Calculated properties

Compound  Case  Method  Remark  Result
the gas-phase reaction SiH3I → SiHI + H2  -  PBE0-D3(BJ)  not checked against measurements  ΔH_rxn at 298 K 196.1 kJ mol⁻¹; reaction entropy ΔS at T = 298 K and p = 1 bar 130 J/(mol K)
gas-phase reaction Al(N(CH3)2)2(acac) → Al(CH3C(O)CHC(CH2)O)(N(CH3)2) + HN(CH3)2  acac: acetylacetonate  ωB97M(2)//PBE0-D3(BJ)  not checked against measurements  ΔH_rxn at 298 K 176.7 kJ mol⁻¹
protolytic elimination of HCl from BCl3 + H2O2 to form BCl2OOH in the gas phase  -  CCSD(T)//ωB97X-D3(BJ)  -  heat of reaction ΔH at 298 K -49.2 kJ mol⁻¹
gas-phase reaction MoCl5 + Si(OOH)(OSiH3)3 → Mo(OOSi(OSiH3)3)Cl4 + HCl  second reactant: a molecular model of a hydroperoxide; surface modeled: silica  r2SCAN-D4//ωB97X-D3(BJ)  not checked against measurements; the new group bends back onto the metal, which a surface may not allow  heat of reaction ΔH at 298 K -35.5 kJ mol⁻¹
the gas-phase oxidative addition Pt(CH3)2(CO) + HCl → PtH(CH3)2Cl(CO)  -  PW6B95-D3(BJ)//ωB97X-D3(BJ)  the same calculation in ωB97M-V missed its lab check on transition metals' reaction enthalpies; a species has a lower, rearranged form  heat of reaction ΔH at 298 K -34.5 kJ mol⁻¹
abstraction SiH3CH3(g) + OH(g) → SiH3CH2(g) + H2O(g)  -  ωB97M-V//ωB97X-D3(BJ)  -  heat of reaction ΔH at 298 K -64.6 kJ mol⁻¹; reaction free energy ΔG at 100 °C and 1 bar -71.8 kJ mol⁻¹; reaction free energy ΔG at 200 °C and 1 bar -73.4 kJ mol⁻¹; reaction free energy ΔG at 300 °C and 1 bar -75.0 kJ mol⁻¹; reaction free energy ΔG at 400 °C and 1 bar -76.5 kJ mol⁻¹
gas-phase oxidative addition CoCp(CO) + SiH4 → CoH(SiH3)Cp(CO)  -  CCSD(T)//ωB97X-D3(BJ)  the same calculation in ωB97M-V missed its lab check on transition metals' reaction enthalpies; a large T1 diagnostic  heat of reaction ΔH at 298 K -127.0 kJ mol⁻¹
gas-phase reaction HfCl4 + Si(NH2)3 → HfCl3 + SiCl(NH2)3  second reactant: a molecular model of a K centre, which is a threefold Si with an unpaired electron; surface modeled: silicon nitride  r2SCAN-D4//ωB97X-D3(BJ)  not checked against measurements; the pair has a much lower bound form, so the molecule may stay on the site instead; strong spin-orbit coupling is left out  heat of reaction ΔH at 298 K 10.4 kJ mol⁻¹
protolytic elimination of HBr from NbBr5 + HI to form NbBr4I in the gas phase  -  ωB97M-V//ωB97X-D3(BJ)  this method missed its lab check on transition metals' reaction enthalpies  heat of reaction ΔH at 298 K 9.2 kJ mol⁻¹; reaction free energy ΔG at 100 °C and 1 bar 6.5 kJ mol⁻¹; reaction free energy ΔG at 200 °C and 1 bar 5.9 kJ mol⁻¹; reaction free energy ΔG at 300 °C and 1 bar 5.4 kJ mol⁻¹; reaction free energy ΔG at 400 °C and 1 bar 4.9 kJ mol⁻¹
gas-phase formation of InClF2 and AlCl2F from InF3 and AlCl3 via ligand exchange  -  ωB97M-V//ωB97X-D3(BJ)  not checked against measurements  heat of reaction ΔH at 298 K -84.6 kJ mol⁻¹; reaction free energy ΔG at 100 °C and 1 bar -90.5 kJ mol⁻¹; reaction free energy ΔG at 200 °C and 1 bar -92.0 kJ mol⁻¹; reaction free energy ΔG at 300 °C and 1 bar -93.6 kJ mol⁻¹; reaction free energy ΔG at 400 °C and 1 bar -95.1 kJ mol⁻¹
gas-phase reaction BH2(NMe2) → BH3 + MeN=CH2  -  r2SCAN-D4//PBE0-D3(BJ)  not checked against measurements  heat of reaction at 298 K (ΔH, negative if exothermic) 266.4 kJ mol⁻¹
WO2Cl2 + SiH2Cl2 → WO(SiH2ClO)Cl3 (addition, gas phase)  -  PW6B95-D3(BJ)//ωB97X-D3(BJ)  not checked against measurements  heat of reaction ΔH at 298 K -65.9 kJ mol⁻¹
the gas-phase oxidative addition Cu(hfac) + H2 → CuH2(hfac)  hfac: hexafluoroacetylacetonate  PW6B95-D3(BJ)//ωB97X-D3(BJ)  the same calculation in ωB97M-V missed its lab check on transition metals' reaction enthalpies; a species has a lower, rearranged form; a species is a high-lying triplet, not what would really form  heat of reaction ΔH at 298 K 269.6 kJ mol⁻¹
the gas-phase reaction Al(C2H5)2(CH3O) → AlH(C2H5)2 + HCHO  -  ωB97M(2)//PBE0-D3(BJ)  not checked against measurements  ΔH_rxn at 298 K 222.2 kJ mol⁻¹
the gas-phase ligand exchange RhCp(CO)2 + Al(CH3)3 → Rh(CH3)(CO)2 + Al(CH3)2Cp  -  PW6B95-D3(BJ)//ωB97X-D3(BJ)  not checked against measurements  heat of reaction ΔH at 298 K 144.2 kJ mol⁻¹
gas-phase formation of ZnHCl and Al(CH3)2Cl from ZnCl2 and AlH(CH3)2 via ligand exchange  -  r2SCAN-D4//ωB97X-D3(BJ)  not checked against measurements  heat of reaction ΔH at 298 K -67.1 kJ mol⁻¹
the gas-phase reaction Zr(NMe2)3(NiPr2) → Zr(NHiPr)(NMe2)3 + propene  -  ωB97M(2)//PBE0-D3(BJ)  not checked against measurements  heat of reaction at 298 K (ΔH, negative if exothermic) 77.7 kJ mol⁻¹
gas-phase reaction WCl4 + SiH4 → WHCl3 + SiH3Cl  -  ωB97M(2)//PBE0-D3(BJ)  not checked against measurements  heat of reaction at 298 K (ΔH, negative if exothermic) 22.1 kJ mol⁻¹
gas-phase reaction Si(OCH3)3(CH2CH2CH3) + cyclo[OSiH2OSiH2] → Si(OCH3)2(CH2CH2CH3)(OSiH2OSiH2OCH3)  second reactant: a molecular model of a siloxane ring of two Si; surface modeled: silica  PW6B95-D3(BJ)//ωB97X-D3(BJ)  not checked against measurements  heat of reaction ΔH at 298 K -157.0 kJ mol⁻¹
the gas-phase reaction Rh(EtCp)(cod) + H2 → RhH(cod) + EtCpH  cod: 1,5-cyclooctadiene  ωB97M(2)//PBE0-D3(BJ)  not checked against measurements; far from the other functionals  heat of reaction at 298 K (ΔH, negative if exothermic) 245.7 kJ mol⁻¹
gas-phase reaction Al(CH3CH(CH2)CH3)Cl2 → Al(CH3CH(CH2)CH3)Cl + Cl  -  PBE0-D3(BJ)  not checked against measurements  ΔH_rxn at 298 K 482.2 kJ mol⁻¹; reaction entropy ΔS at T = 298 K and p = 1 bar 129 J/(mol K)
gas-phase reaction Zn(OiPr)2 + NH3 → Zn(NH2)(OiPr) + iPrOH  -  PBE0-D3(BJ)  not checked against measurements  heat of reaction at 298 K (ΔH, negative if exothermic) 17.9 kJ mol⁻¹; reaction entropy ΔSr (298 K, 1 bar) 36 J/(mol K)
gas-phase reaction Nb(CH3O)5 → NbH(CH3O)4 + HCHO  -  RPBE//PBE0-D3(BJ)  not checked against measurements  ΔH_rxn at 298 K 163.0 kJ mol⁻¹
insertion CuCl(g) + SiH2(g) → Cu(SiH2Cl)(g)  -  PW6B95-D3(BJ)//ωB97X-D3(BJ)  the same calculation in ωB97M-V missed its lab check on transition metals' reaction enthalpies  heat of reaction ΔH at 298 K -263.1 kJ mol⁻¹
gas-phase reaction SiBr3CH3 → SiBr2CH2 + HBr  -  ωB97M-V//PBE0-D3(BJ)  -  ΔH_rxn at 298 K 331.1 kJ mol⁻¹
the gas-phase reaction PdCp(allyl) + NH3 → Pd(allyl)(NH2) + CpH  -  CCSD(T)//PBE0-D3(BJ)  not checked against measurements  heat of reaction at 298 K (ΔH, negative if exothermic) 136.0 kJ mol⁻¹
the gas-phase reaction Zr(N(CH3)2)4 + HOSiH2OSiH2OH → Zr(OSiH2OSiH2OH)(N(CH3)2)3 + HN(CH3)2  second reactant: a molecular model of a pair of neighbouring silanols; surface modeled: silica  r2SCAN-D4//ωB97X-D3(BJ)  not checked against measurements; a species has a lower, rearranged form  heat of reaction ΔH at 298 K -120.1 kJ mol⁻¹
the gas-phase ligand exchange Rh(CH2CHCH2)3 + Al(CH3)3 → Rh(CH2CHCH2)2(CH3) + Al(CH2CHCH2)(CH3)2  -  PW6B95-D3(BJ)//ωB97X-D3(BJ)  not checked against measurements  heat of reaction ΔH at 298 K 64.8 kJ mol⁻¹
gas-phase reaction ZnCl(NEtMe) → ZnHCl + MeN=CHMe  -  ωB97M(2)//PBE0-D3(BJ)  not checked against measurements  heat of reaction at 298 K (ΔH, negative if exothermic) 80.2 kJ mol⁻¹
gas-phase reaction Al(N(CH3)2)2Cl → Al(N(CH3)2)Cl + N(CH3)2  -  CCSD(T)//PBE0-D3(BJ)  not checked against measurements  ΔH_rxn at 298 K 384.5 kJ mol⁻¹
gas-phase reaction Al(CH3CH(CH3)O)(CH3)2 + Si(OCH3)(OSiH3)3 → Al(CH3CH(CH3)O)(CH3O)(CH3) + Si(CH3)(OSiH3)3  second reactant: a molecular model of a methoxy group; surface modeled: silica  ωB97M-V//ωB97X-D3(BJ)  not checked against measurements  heat of reaction ΔH at 298 K -26.7 kJ mol⁻¹; reaction free energy ΔG at 100 °C and 1 bar -14.2 kJ mol⁻¹; reaction free energy ΔG at 200 °C and 1 bar -11.8 kJ mol⁻¹; reaction free energy ΔG at 300 °C and 1 bar -9.6 kJ mol⁻¹; reaction free energy ΔG at 400 °C and 1 bar -7.5 kJ mol⁻¹
the gas-phase reaction BiH2(NEt2) → BiH2(NHEt) + C2H4  -  PBE0-D3(BJ)  not checked against measurements  heat of reaction at 298 K (ΔH, negative if exothermic) 85.0 kJ mol⁻¹; reaction entropy ΔSr (298 K, 1 bar) 166 J/(mol K)